First-principles data

rhombohedral RhBO₃ (R3̄c), temperature: 300 by r2SCAN -> lattice thermal conductivity along the most conductive direction at 300 K (BTE, r2SCAN) 64.87 W/(m K), isotropic average of the lattice thermal conductivity tensor at 300 K without isotopic disorder (phonon Boltzmann equation, r2SCAN meta-GGA) 63.23 W/(m K), 4ph scattering rate Γ_4ph normalised by the total rate for heat-carrying modes at 300 K (BTE with r2SCAN force constants) 3 %, phonon mean free path at 50% cumulative lattice thermal conductivity at 300 K (BTE, r2SCAN) 153.1 nm, aa component of the lattice thermal conductivity tensor at 300 K (BTE with r2SCAN force constants) 64.87 W/(m K), b-axis κl at T = 300 K obtained by solving the BTE with the r²SCAN functional 64.87 W/(m K)
tetragonal zinc aluminum sulfide (I4̄2m) by r2SCAN -> calculated minimum vertical gap between the valence and conduction bands 3.49 eV
tetragonal caesium tetrachlorogallate (I4₁/a) by HSE06 -> calculated energy band gap 6.0 eV
MgInGaTe4 (I-4) by r²SCAN+rVV10 -> heat of formation -0.6 eV/atom
LiGaI4 (Pc) by r²SCAN+rVV10 -> cell volume per atom 38 Å3/atom
monoclinic silver diphosphide (P2₁/c) by r2SCAN -> density ρ 4.96 g/cm³, E_compound − E_competing phases 0 meV/atom, crystal binding energy relative to isolated atoms 3.26 eV/atom; vs experiment: density = 5.01 g/cm³
monoclinic Sn₂Cs₂BrCl₅ (P2₁/c), gap: HSE06, wavelength: 589, thickness: 500 by an independent-particle absorption spectrum (r²SCAN+rVV10, shifted to HSE06's gap) -> calculated blueshift of the optical absorption onset from the electronic band gap 0.00 eV, refractive index n (λ = 589 nm) 2.02, birefringence Δn at 589 nm 0.282
IrSbS (Pca21), no spin by r2SCAN -> heat of formation -0.6 eV/atom